Simulation summary

When intergranular diffusion of Bi along the Σ5 (310)[001] symmetrical tilt boundary in fcc Cu is calculated with PBEsol (remark: the same calculation in r2SCAN missed its lab check; may depend on the cell's width), the energy of the Bi interstitial or interstitialcy above the most stable state of Bi there is 0.30 eV.